crystal; space group; case; functional; result
C₅H₆N₂S₄; P1̄, no. 2; at 6 GPa; HSE06+D3(BJ); calculated band gap 0.69 eV
C7H3F2N; P21/m; -; rVV10; mean electron mass 2.29 electron masses
Ni₂PdPt₂Fe₂; C2/m, no. 12; +0.5% uniaxial strain along [001]; PET-OMat-S (machine-learned potential); "energy relative to the unstrained cell 0.202 meV/atom; uniaxial stress, positive in tension 0.992 GPa"
InCuPtSc; F4̄3m, no. 216; -; DFT (PBEsol); calculated band gap 0.00 eV